DFT results

| compound | case | method | remark | result |
|---|---|---|---|---|
| pristine β-Si$_{3}$N$_{4}$(10$\bar{1}$0) | surface N atom (bonded to 4 Si; 1.9 Å below the surface's top heavy atom; one of 3 alike) | PBEsol ΔSCF on r²SCAN+rVV10 geometries | its lab check passed, but had no case like this | N 1s BE (vs. E$_{vac}$, one-point calibration to experiment) 404.24 eV |
| surface of dried amorphous SiO$_{2}$, with exposed Si atoms under strain and 1.4 free OH per square nanometre | N atom (bonded to H, C and N) of intact adsorbed 1,2,4-triazole, coverage 0.69 per nm² | PBEsol ΔSCF on r²SCAN+rVV10 geometries | its lab check passed, but had no case like this; one small patch, and a learned potential made the glass; the surface is metastable, as it has a lower form; less sure, as electrons probably drifted into a level that the hole pulls down | N 1s XPS binding energy referred to the vacuum level of the surface before adsorption and calibrated to a single measured peak 409.10 eV |